formula  space group  case  functional  result
SrTaN$_2$  R$\bar{3}$m  lattice fixed to that of CaTaN$_2$  BEEF-vdW  DOS within ~0.2 eV of E$_F$ 0.342 states/eV per atom; Fermi velocity averaged over the Fermi surface 5.700 10⁵ m/s
C$_2$NbMo$_3$  P$\bar{3}$m1  -  PBEsol  K$_0$ 275 GPa